Simulation summary

compound & space group & system & method & remark & result \\
\hline
FeCo10B3 & Fm-3m & interstitial Ar & r²SCAN & - & binding energy of one added Ar atom -6.72 eV; volume that one added Ar atom takes up 12.3 Å³; change of the cell's net moment with one Ar atom added -0.19 μB \\
Al$_{4}$Co & Cmmm & point defect Ar$_\text{i}$ & r²SCAN & with the framework broken & binding energy of one added Ar atom -5.53 eV \\
Ga$_{12}$Pt$_{7}$Sr$_{2}$ & P$\bar{6}$ & point defect Ar$_\text{i}$ & r²SCAN & with the framework broken & binding energy of one added Ar atom -3.55 eV \\
RbPrB12 & Fm-3m & interstitial Ar & r²SCAN & 4f moments left out & binding energy of one added Ar atom -8.07 eV; volume that one added Ar atom takes up 24.1 Å³; change of the cell's net moment with one Ar atom added 0.00 μB \\
Ni$_{2}$B & I4/mcm & point defect Ar$_\text{i}$ & r²SCAN & with the framework broken & binding energy of one added Ar atom -12.21 eV \\
Zn$_{2}$SiO$_{4}$ & Pbca & point defect Ar$_\text{i}$ & r²SCAN & with the framework broken & binding energy of one added Ar atom -3.76 eV \\